Calculated properties

Gd$_2$Ag$_2$SeS$_3$ (No. 8) was studied in r2SCAN shifted to the HSE06 gap, where its calculated optical absorption onset relative to E$_g$ equals 0.54 eV, its threshold energy for direct absorption of 10 per micrometer equals 2.99 eV, its direct optical absorption coefficient α at λ = 589 nm equals 0.014 per μm and its ideal solar conversion efficiency of a 0.5 micron thick PV cell without phonon-assisted absorption equals 8.7 %. Within r2SCAN+U, lanthanum nickel iron oxide (La$_4$NiFe$_3$O$_{12}$) (No. 2) is found to have a cell volume per atom of 12.0 Å3/atom.